* α-quartz SiO2 (P3_221, no. 154), nearest-neighbor Vac_{Si}–C_{Si} pair, charge -3, spin 1/2, about C1 symmetry, nucleus: Si with 4 O at 1.60 to 1.62 Å, part of the defect, 4.0 Å from the atom with the most spin: DD-PBE0 on HSE06 geometries (remark: HSE06, which gave the structure, may spread the hole too far; the isotropic part lacks core polarization) Si-29 contact hyperfine constant 0.02 MHz, anisotropic ²⁹Si hyperfine constant b (A∥ = a + 2b) -0.21 MHz
* amorphous InGaZnO4 generated with a cooling rate of 270 K/ps, O atom (bonded to 1 In, 1 Ga and 1 Zn at 1.84 to 2.03 Å), defect-free, quenched sample 8: r2SCAN with semicore states (remark: such values missed their lab check; a learned potential made the glass) oxygen-17 quadrupolar coupling C_Q 4.84 MHz